First-principles data

Crystal, Space group, Case, Theory, Bulk modulus [GPa]
Ag2ZnSiS2Te2, C2, -, PET-MAD-S 1.6 (machine-learned potential), 51
PbIn2O4, Fd-3m, constrained to the CaIn2O4 lattice, MACE-MPA-0 (machine-learned potential), 127